Calculated properties

Ba3SiO5 (tribarium silicate) in I4/mcm
functional: r2SCAN
bulk modulus: 83 GPa

cobalt platinum antimonide (CoPt5Sb) in P4/mmm
functional: r2SCAN
bulk modulus: 203 GPa